HISS run on O₂Si≡Si• centre near the SiO2/Si(001) interface, model 2, 0.9 Å into the amorphous SiO2 from interface 1, total charge -1, reaction: Si-H + H in a bond of the channel → bare Si + H2 (remark: one path at one site in one model; the bonds that change differ from those named; an end point may not be fully relaxed; more than one step, with one saddle converged; the same calculation in HSE06 missed its lab check) finished: energy of the transition state relative to the neutral dangling bond alone, H2 in the gas and an electron at the conduction edge of Si = 1.42 eV